DFT results

Q: What does GGA-PBEsol give for the (010) surface of GeSiO4 in P21/c (10.9 Å film)?
A: The calculated minimum direct band gap is 2.575 eV.

Task: estimate the GGA-PBEsol result for trigonal TiTaNbC₃ in P3m1, No. 156.
Answer: elastic stiffness constant C33 548.2 GPa and elastic stiffness constant C44 243.4 GPa

Task: estimate the PBE+D3(BJ) result for AlInPAs in I212121 (remark: doubtful: it includes the strain energy of another functional's geometry).
Answer: enthalpy of mixing ΔH_mix from the P4̄m2 end members In₂PAs and Al₂PAs -0.585 meV/atom

Q: What does GGA-PBE give for the (100) surface of TiTaN in Cmmm (10.5 Å film)?
A: The near-Fermi-level density of states (DOS, window half-width ≈ 0.2 eV) is 0.819 states/eV per atom.

Q: What does r²SCAN give for the point defect C_{B} in alpha-MoB₂ in P6/mmm, No. 191 (1 in 16)?
A: The a-axis length is 3.014 Å, the cell parameter along the c axis is 3.353 Å, the average distance from the impurity site to the 3 nearest atoms is 1.634 Å and the change in cell volume per atom is 0.402 %.

Task: estimate the GGA-PBE result for orthorhombic TiNbSi₂ in Immm, No. 71.
Answer: cell volume per atom 15.3 Å³/atom

Task: estimate the PBE+D3(BJ) result for hexagonal Sr₂Ag₂AsPb (112̄0) in P6̄m2, No. 187 (4.7 Å film).
Answer: surface energy 0.85 J m⁻²

Task: estimate the PBEsol+D3(BJ)-ATM result for TlGaTeS in R3m (remark: doubtful).
Answer: Fermi velocity averaged over the Fermi surface 4.583 10⁵ m/s

Q: What does PBE+D3 give for monoclinic ordered Ga₂Se₀.₅STe₁.₅ in Cm, No. 8?
A: The near-Fermi-level density of states (DOS, window half-width ≈ 0.4 eV) is 0.270 states/eV per atom.

Q: What does PBE+D3(BJ) give for CrCo3O8 in R-3m?
A: The near-Fermi-level density of states (DOS, window half-width ≈ 0.4 eV) is 0.797 states/eV per atom, the spin polarisation in the vicinity of the Fermi level is -13.83 % and the maximum spin magnetic moment on a single atom is 1.386 μ_B.

Task: estimate the GGA-PBEsol result for monoclinic Ba₂SrPbF₄Cl₂I₂ in Pm, No. 6.
Answer: calculated band-gap energy 3.81 eV

Q: What does r²SCAN give for orthorhombic ordered Ge₀.₂₅Si₀.₇₅ (010) in Pmc2₁, No. 26 (6.7 Å film, hydrogen-capped)?
A: The IP is 4.75 eV.

Task: estimate the optB88-vdW result for the point defect Cu_{Te}⁰ in pyrite-type CuTe₂ (24-atom cell).
Answer: near-Fermi-level density of states (DOS, window half-width ≈ 0.4 eV) 0.544 states/eV per atom

Task: estimate the GGA-PBE result for the (100) surface of HfZrC2 in P4/nmm (6.6 Å film).
Answer: calculated band-gap energy 0.00 eV

Task: estimate the GGA-PBEsol result for cubic ordered MgTe₀.₇₅S₀.₂₅ in Pm3̄m, No. 221.
Answer: cell volume per atom 23.9 Å³/atom

Q: What does r²SCAN+D3(BJ) give for a sheet of CdZnCl2Br2 in Cm (2 layers)?
A: The avg. NN distance r_NN is 2.553 Å, the separation of the outermost nuclei along the surface normal is 9.239 Å and the average interlayer spacing is 6.124 Å.

Q: What does GGA-PBE give for orthorhombic BaTa₂O₆ (100) in Pbam, No. 55 (9.1 Å film)?
A: The E_vac − E_CBM is 3.05 eV.

Task: estimate the r²SCAN result for tetragonal ordered Sr₀.₅Ca₀.₅TiO₃ (100) in I4̄2m, No. 121 (10.9 Å film) (remark: doubtful: it includes the strain energy of another functional's geometry).
Answer: surface energy 1.08 J m⁻²

Q: What does r²SCAN+D3(BJ) give for a sheet of In2TeSe in P63mc (2 layers)?
A: The avg. NN distance r_NN is 2.741 Å, the separation of the outermost nuclei along the surface normal is 14.16 Å and the average interlayer spacing is 8.735 Å.

Q: What does vdW-DF-cx give for tetragonal Co₂ZrSi₂ (100) in I4/mmm, No. 139 (7.4 Å film)?
A: The calculated band-gap energy is 0.00 eV.

Task: estimate the HSE03 result for AlN (112̄0) (4.7 Å film).
Answer: calculated minimum direct band gap 2.951 eV
Experimentally, bulk AlN (2H, P63mc) has a band gap of 6.2 eV (300 K).

Task: estimate the r²SCAN result for the point defect Hfᵢ⁰ in η-Hf₃N₂ in R3̄m, No. 166 (35-atom cell).
Answer: near-Fermi-level density of states (DOS, window half-width ≈ 0.4 eV) 0.310 states/eV per atom

Q: What does GGA-PBE give for Ta2TiVB4 in P2/m?
A: The near-Fermi-level density of states (DOS, window half-width ≈ 0.4 eV) is 0.262 states/eV per atom.

Q: What does GGA-PBEsol give for the point defect Li_{Hg} in monoclinic Hg₂ZnTe₃ in C2, No. 5 (1 in 8) (remark: doubtful: it includes the strain energy of another functional's geometry)?
A: The substitution energy is -1.02 eV.

Task: estimate the GGA-PBE result for the point defect v_{Ga}⁰ (site 1 of 4) in triclinic ordered Ga₀.₅Al₀.₅P₀.₆₂₅As₀.₃₇₅ in P1, No. 1 (32-atom cell).
Answer: average displacement of first-nearest-neighbor atoms away from the defect site -0.136 Å and maximum change in position of a host atom 0.273 Å

Task: estimate the LAK result for In3GaSb4 in Cm.
Answer: calculated HOMO-LUMO gap 0.000 eV

Q: What does r²SCAN+D3(BJ)-ATM+SOC give for the point defect C_{Ge}⁰ in tetragonal Si₂CGe in P4̄m2, No. 115 (32-atom cell, from the pure elements) (remark: doubtful: it includes the strain energy of another functional's geometry)?
A: The defect formation energy is -0.80 eV.

Task: estimate the GGA-PBE result for the (100) surface of InAl2P2As in Imm2 (8.0 Å film).
Answer: calculated minimum direct band gap 1.633 eV

Q: What does HSE give for the point defect S_{Te} in rhombohedral SbScSe₂Te in R3m, No. 160 (1 in 7)?
A: The calculated largest E_g near the Fermi energy is 0.811 eV and the calculated HOMO-LUMO gap is 0.811 eV.

Task: estimate the r²SCAN result for the point defect Bi_{Sn} in triclinic SnGe₄Si in P1, No. 1 (1 in 6) (remark: doubtful: it includes the strain energy of another functional's geometry).
Answer: substitution energy 0.90 eV

Task: estimate the GGA-PBE result for rhombohedral BeSnAs₂ (112̄0) in R3m, No. 160 (4.0 Å film).
Answer: calculated minimum direct band gap 1.107 eV

Q: What does TPSS give for the point defect In_{Al}⁰ in tetragonal InB₅Al₂N₈ in I4̄m2, No. 119 (32-atom cell, from the pure elements) (remark: doubtful: it includes the strain energy of another functional's geometry)?
A: The defect formation energy is 5.36 eV.